DFT results

When Cs3TaS2Se2 (space group Fmm2) is calculated with LDA, the average volume per atom is 35.1 Å3/atom.
We ran MS1 on a neutral Pd-on-Bi antisite defect (PdBi) in Mg2PdBi (space group P4/mmm) (32-site supercell, all Δμ = 0 relative to the elemental phases) (remark: doubtful: it includes the strain energy of another functional's geometry) and found that its defect formation energy is -0.79 eV.